Within r2SCAN ΔSCF, an O atom (bonded to 2 Hf at 1.99 to 2.01 Å and 1 Ti at 2.36 Å; 2.0 Å from the defect's centre; 2.3 Å into the monoclinic HfO2(010) from the electrode's outer plane) at an O vacancy (4.2 Å into the monoclinic HfO2(010) from the electrode's outer plane) in a stack of monoclinic HfO2(010) between TiN(001) electrodes (remark: atoms' shifts narrowly missed their lab check; one small model of the interface; the stack has a lower, rebuilt form; atoms move off their sites) is found to have a ΔBE (O 1s, same atom, with defect minus without) of 0.23 eV.
The point defect Ni<sub>Al</sub> in L12 Al<sub>3</sub>Sc (Pm-3m, no. 221) was studied in r²SCAN (remark: not checked against measurements), where its Ω<sub>rel</sub> equals -5.8 Å3, its biaxial strain coefficient of the defect formation energy ((001) plane, tensile positive), lowest value over all orientations equals 35 meV/%, its (dE_f/dε_∥)_max over orientations, (001) biaxial strain, tension positive equals 63 meV/%, its lowest slope of formation energy vs. tensile strain among defect orientations, uniaxial stress along [100] equals 14 meV/% and its maximum ∂E<sub>form</sub>/∂ε over orientations, uniaxial tension along [100] with lateral relaxation equals 38 meV/%.
the gas-phase dissociation Al(OEt) → Al + OEt was studied in r2SCAN-D4//ωB97X-D3(BJ) (remark: not checked against measurements; a structure keeps a stray imaginary mode), where its 0 K bond dissociation energy equals 4.77 eV.
Within binary-encounter-Bethe (BEB) theory on Hartree-Fock orbitals with an ωB97M-V threshold, gaseous [ZnBr2]2 (name: zinc dibromide dimer) (remark: not checked against measurements) is found to have a maximum total electron-impact ionization cross section of 19.4 Å² and an electron energy E<sub>max</sub> at peak ionization cross section of 68 eV.
Within PBE0-D3(BJ) on r2SCAN+rVV10 geometries, the reaction Si-Si + HF → Si-F + H-Si of one molecule with one Si-Si bond in hydrogenated amorphous silicon, with 10% H (modelled as H12Si108) (at one 2.36 Å bond picked as typical, with the attacked Si bonded to 4 Si, and the leaving Si to 4 Si at angles of 88°, 102° and 111° to the bond) (remark: not checked against measurements; a learned potential made the glass; some cells of the glass have a lower form) is found to have a pre-reaction complex (PRC) formation energy from the free gas molecule and the empty glass host of 0.65 eV.
Within a mean-field microkinetic model on r2SCAN+rVV10//rev-vdW-DF2 (worse than guessing on published processes), two-step (AB) thermal ALD of Mo on single-crystal Mo(110), A = MoCl<sub>5</sub>, B = CH<sub>3</sub>CH(CH<sub>3</sub>)OH (doses: 10 Pa for 2 s then 100 Pa for 10 s, with 5 s purges) (remark: this model missed its lab check; no growth of Mo, with solid MoCl2 favoured; that may be false, as this functional puts deposition too far uphill) is found to have a net Mo deposition per ALD cycle at 100 °C of 0.00 atoms/nm², a net Mo deposition per ALD cycle at 200 °C of 0.00 atoms/nm², a net Mo deposition per ALD cycle at 300 °C of 0.00 atoms/nm² and a net Mo deposition per ALD cycle at 400 °C of 0.00 atoms/nm².
Ti(CH<sub>3</sub>CH(CH<sub>3</sub>)O)4* → Ti(CH<sub>3</sub>CH(CH<sub>3</sub>)O)3* + CH<sub>3</sub>CH(CH<sub>3</sub>)O* on the Al-terminated Al<sub>3</sub>Ti(110) surface was studied in RPBE//rev-vdW-DF2, where its E<sub>TS</sub> − E<sub>IS</sub>, with the adsorbed reactant as initial state equals 0.60 eV and its transition-state level on the energy profile, with the gas-phase reactant as zero equals 0.27 eV.
an interstitial O2 molecule in amorphous In-Ga-Zn oxide (In:Ga:Zn = 1:3:6) (at a site beside a void where it rests at charge 0 as a triplet O2 molecule, with O bonded to no metal, and O bonded to no metal) was studied in DD-PBE0 (remark: a learned potential made the glass; not checked against measurements, and a related check on crystals missed; one site in one model; includes a lasting rearrangement of the glass), where its (0/-2) thermodynamic transition level below the conduction band edge equals 1.82 eV and its (-1/-2) thermodynamic transition level below the conduction band edge equals 2.08 eV.
Within B2GP-PLYP-D3(BJ)//ωB97X-D3(BJ), the gas-phase dissociative ionization e⁻ + SiH(NMe2)2 → Si(NMe2)2 + H⁺ + 2 e⁻ (remark: not checked against measurements) is found to have a 0 K thermochemical threshold energy of 15.41 eV.
cerium-doped ZrO<sub>2</sub>, monoclinic P21/c polymorph, 6.25% cation-site doping (epitaxial constraint: polar phase (001), biaxial strain -2%, orientation of lowest energy for this phase, 1 SQS, Zr<sub>30</sub>Ce<sub>2</sub>O<sub>64</sub>) was studied in DFT-LDA (remark: not checked against measurements), where its shortest edge length of the pseudo-cubic unit cell equals 4.942 Å, its intermediate axis length of the pseudocubic unit cell equals 5.124 Å and its largest pseudocubic lattice parameter equals 5.345 Å.
Within transition-state theory on HSE06-D3(BJ) on r2SCAN+rVV10 geometries, a pristine free-standing hexagonal SiO<sub>2</sub> bilayer with one Kr atom on it (remark: not checked against measurements; rough, by a factor of ten or more; no tunnelling) is found to have a log10(k/s⁻¹) for crossing the permeation barrier, per pore, from the gas at 1 bar and 25 °C of -26.1 and a log10(k/s⁻¹) for crossing the permeation barrier, per pore, from the gas at 1 bar and 400 °C of -8.4.
Within PW6B95-D3(BJ)//ωB97X-D3(BJ), the gas-phase reaction MoO2Cl2 + C6H5OH → MoO(OC6H5)(OH)Cl2 (second reactant: a molecular model of a phenolic hydroxyl; surface modeled: an oxidised carbon mask, or a resist) (remark: not checked against measurements) is found to have a 298 K activation enthalpy for the singlet channel measured from the separated-reactant asymptote of 68.7 kJ/mol.
the gas-phase dissociative ionization e⁻ + PH2(OtBu) → PH(OtBu) + H⁺ + 2 e⁻ was studied in CCSD(T)//ωB97X-D3(BJ) (remark: not checked against measurements), where its 0 K thermochemical threshold energy equals 16.84 eV.
Within rev-vdW-DF2, the reaction Ru(PhEt)* → Ru* + PhEt* on Ru(10-15) (PhEt: ethylbenzene) (remark: the barrier may be too low, as DFT didn't follow the whole path) is found to have a Ru-C bond length in the transition state (breaking bond) of 3.13 Å, a magnitude of the TS imaginary frequency with the slab atoms held fixed of 19 1/cm, a Bader charge on the adsorbate in the transition state (net) of -0.52 e and a zero-point vibrational energy correction to the forward reaction barrier of -0.05 eV.
a vacant O site with NH introduced, near the interface of amorphous HfO<sub>2</sub> on amorphous In<sub>2</sub>O<sub>3</sub> (5.4 Å into the a-HfO<sub>2</sub> from interface 1) was studied in r²SCAN (remark: one site in one model; shallow levels aren't counted; the passivant doesn't stay bonded at the defect; a nearby site is lower; a lower state of another sort isn't counted; includes a wider rearrangement of the stack), where its q(E<sub>F</sub> = E<sub>VBM</sub>), a-In<sub>2</sub>O<sub>3</sub> equals 4 e and its stable defect charge for the Fermi level at the bottom of the conduction band of amorphous In<sub>2</sub>O<sub>3</sub> equals 0.00 e.
SiBr3Cl adsorbed on Si-terminated hexagonal MoSi2(10-11) was studied in detailed balance with unit sticking on r2SCAN+rVV10//rev-vdW-DF2 (remark: the same calculation in rev-vdW-DF2 missed its lab check on binding energies), where its log10 of the rate constant for desorption in s⁻¹ at 200 °C equals 11.9, its log10 of the rate constant for desorption in s⁻¹ at 300 °C equals 12.7 and its log10 of the rate constant for desorption in s⁻¹ at 400 °C equals 13.2.
Within DLPNO-CCSD(T)/CBS//B3LYP-D4 plus ωB97M-V/SMD solvation, Br<sub>2</sub> + InCl<sub>2</sub>(PH<sub>2</sub>)(H<sub>2</sub>O) → PH<sub>2</sub>Br + InBrCl<sub>2</sub>(H<sub>2</sub>O) (in water) (undissociated species, c = 1 mol/L, pure H2O as implicit solvent only) (remark: checked against only a few measurements) is found to have a reaction free energy at 25 °C of -177.7 kJ/mol.
substitutional Mn at the Ir site of the Σ5 (310)[001] symmetric tilt grain boundary in CsCl-type IrAl (area per solute atom of 0.85 nm²) was studied in r²SCAN (remark: not checked against measurements), where its change in Griffith work of interfacial separation per solute atom (Rice-Wang, negative if embrittling), solute at the energetically preferred site on either fracture surface equals -0.88 eV, its change in work of separation per unit area (solute at its most stable site on either fracture surface) equals -0.17 J/m^2 and its surface segregation energy from a substitutional site in bulk IrAl, solute at its most stable site on either fracture surface (negative if bound) equals -1.05 eV.
The recoil ejection of H from the surface of α-cristobalite SiO2(101) with 4.9 Si-H per nm² (H recoil perpendicular to and away from the surface, outermost site, 1 H–Si surface bond, cell area 1.63 nm², 0 K) was studied in r2SCAN molecular dynamics (remark: not checked against measurements), where its outward kinetic energy of the emitted hydrogen atom far from the surface, estimated for a recoil of 4.518 eV equals 0.12 eV and its outward kinetic energy of the emitted hydrogen atom far from the surface, estimated for a recoil of 6.303 eV equals 1.95 eV.
Within r2SCAN ΔSCF, an O atom (neighbours In at 2.09 Å (which has 6 O), In at 2.09 Å (6 O), In at 2.19 Å (6 O); 2.58 Å from the defect) at interstitial H (charge -1; as H on metal; nearest metals Ga at 1.5 Å, In at 2.3 Å, In at 2.5 Å, In at 3.3 Å and Ga at 3.4 Å) in amorphous In-Ga oxide (In:Ga = 3:1) (remark: not checked against measurements; a learned potential made the glass; usually not the lowest form at this charge; includes a lasting rearrangement of the glass; without the cell's charged background, about 0.2 eV higher per unit of positive charge) is found to have an O 1s XPS binding energy shift vs. the mean over O atoms in the defect-free film of -0.98 eV.
Within r²SCAN, the point defect H<sub>i</sub> in Hf (P6<sub>3</sub>/mmc, no. 194) (lowest-energy site, H coordinated by 4 Hf, relative to gas-phase H<sub>2</sub>) is found to have an E<sub>sol</sub> (no ZPE) of -0.44 eV and an E<sub>sol</sub> (with ZPE) of -0.34 eV.
Within LC-ωPBE-D3(BJ)/SMD//B3LYP-D4 with no outer waters, the aqueous conversion of [Sn(C2H4O7P2)(H2O)2]²⁻ (distorted seesaw, singlet, ligand bound by 2 phosphoryl O, protonated at alcohol O) to [Sn(C2H4O7P2)]²⁻ (trigonal pyramidal, singlet, ligand bound by 1 alcohol O and 2 phosphoryl O, protonated at phosphoryl O) (balanced by liquid water; ligand, in any protonation state: 1-hydroxyethane-1,1-diphosphonate) (remark: not checked against measurements) is found to have a ΔG° at 25 °C of -20.3 kJ/mol.
Within RPBE on rescaled r2SCAN geometries, an isolated 0.7 nm thick (110) slab of Nb (Im-3m, no. 229) (3-layer slab at 300 K, current in the [001] direction) (remark: not checked against measurements) is found to have a G<sub>ball</sub>/W (ΔE<sub>F</sub> = -0.2 eV) of 16.8 G₀/nm, a G<sub>ball</sub>/W (ΔE<sub>F</sub> = -0.1 eV) of 16.2 G₀/nm, a G<sub>ball</sub>/W (ΔE<sub>F</sub> = +0.1 eV) of 15.3 G₀/nm and a G<sub>ball</sub>/W (ΔE<sub>F</sub> = +0.2 eV) of 14.8 G₀/nm.
SiMe2Cl2 adsorbed on hydroxylated monoclinic ZrO2(-111), with 4.5 bridging OH per nm² (coverage 0.75 × 10¹⁴ cm⁻², molecular state) was studied in r2SCAN+rVV10 (remark: partly dissociated, with a bond stretched by over 18%; at best metastable, as a reacted form is lower in r2SCAN+rVV10; a bond of the surface opens), where its Q<sub>Bader</sub>(adsorbate), net equals 0.09 e and its adsorption-induced change in vacuum level, ΔE<sub>vac</sub> equals 0.56 eV.
Within HSE, Bi-doped m-ZrO<sub>2</sub> (P21/c), 18.8 cat% Bi, with 4.69% compensating O vacancies (fully relaxed, single Zr<sub>26</sub>Bi<sub>6</sub>O<sub>61</sub> SQS) (remark: not checked against measurements) is found to have a tr(ε<sub>∞</sub>)/3 of 4.74.
Within PBE0-D3(BJ)/SMD//B3LYP-D4, the aqueous cleavage of the Si-O bond of SiF2-O in the ring SiF2O(SiH2O)2 (a cluster model of strained SiO2) by water (helped by H3PO4) (with 3 extra explicit water molecules and 1 M etchant, via an associative route) (remark: this method missed its lab check; in ωB97M-V/SMD it lies below a neighboring minimum, so is no barrier from that side) is found to have a TS2 free energy referenced to the free reactants (H-transfer step, T = 25 °C) of 27.2 kJ/mol and a Gibbs energy ΔG at 25 °C of transition state 3 (silicon–oxygen bond cleavage accompanied by hydrogen transfer) referenced to infinitely separated reactants of 30.0 kJ/mol.
A vacancy of B next to a vacancy of N in BN (F-43m) (charge +2, spin 1, about C3v symmetry, nucleus: B with 4 N at 1.56 to 1.57 Å, 2.9 Å from the atom with the most spin, mean of 3 alike) was studied in r2SCAN on HSE06 geometries, where its e²qQ/h for ¹¹B equals 0.08 MHz and its spin-up minus spin-down electron count in the atom's Voronoi cell equals -0.002 electrons.
Within r²SCAN, Al in place of Si at the Σ = 5 (310) symmetric tilt grain boundary (tilt axis [001]) in fluorite CoSi<sub>2</sub> (most compressed Si substitutional site, solute coverage 1/0.89 nm⁻²) (remark: not checked against measurements) is found to have an energy change on moving the solute from a substitutional site in bulk CoSi<sub>2</sub> to the segregation site of 0.09 eV.
Within PBEsol (partly with r2SCAN force constants) + T-matrix and Boltzmann transport, B on C's site in C (Fd-3m) (neutral, 1 unpaired electron, 1e20 defects/cm³) (remark: the same calculation in r2SCAN missed its lab check; leaves out scattering by the defect's spin or reorientation; the change in the bonds probably reaches beyond the atoms calculated; rough, as its electronic state depends on the k-points; the force constants are rough; sensitive to a small gap between the defect's levels) is found to have a κ<sub>L</sub> (300 K, defect mass perturbation only) of 2280 W/(m K) and a LTC at 300 K with the defect modelled solely by changes in interatomic force constants of 1230 W/(m K).
Within r2SCAN-D4//ωB97X-D3(BJ), the gas-phase electron-impact dissociative ionization Al(GeH<sub>3</sub>)Cl<sub>2</sub> + e⁻ → Cl⁺ + Al(GeH<sub>3</sub>)Cl + 2e⁻ (remark: not checked against measurements) is found to have a 0 K thermochemical threshold energy of 17.93 eV.
the reaction Ir(MeCp)(cod)(g) + 9/2 CH3CH2OH(g) → Ir(s) + 9/2 CH3CHO(g) + 7 C2H4(g) (cod: 1,5-cyclooctadiene) was studied in rev-vdW-DF2 (remark: this method missed its lab check, putting depositions too far uphill), where its reaction energy from total electronic energies equals 5.66 eV, its ΔG at 200 °C with each gas at 1 bar equals -0.32 eV, its ΔG at 300 °C with each gas at 1 bar equals -1.39 eV and its ΔG at 400 °C with each gas at 1 bar equals -2.46 eV.
the ligand redistribution CuCl(g) + Al(C<sub>2</sub>H<sub>5</sub>)<sub>3</sub>(g) → Cu(C<sub>2</sub>H<sub>5</sub>)(g) + Al(C<sub>2</sub>H<sub>5</sub>)<sub>2</sub>Cl(g) was studied in transition-state theory with Eckart tunneling on PW6B95-D3(BJ)//ωB97X-D3(BJ) (remark: not checked against measurements; in ωB97M-V at 300 °C it's limited by collisions, so only an upper bound; overstated, as the saddle lies below the reactants; the pair may be trapped as a complex), where its log10 rate constant (cm3 molecule-1 s-1, 100 °C, high-P limit) equals -9.5, its log10 rate constant (cm3 molecule-1 s-1, 200 °C, high-P limit) equals -9.5, its log10 rate constant (cm3 molecule-1 s-1, 300 °C, high-P limit) equals -9.4 and its log10 rate constant (cm3 molecule-1 s-1, 400 °C, high-P limit) equals -9.4.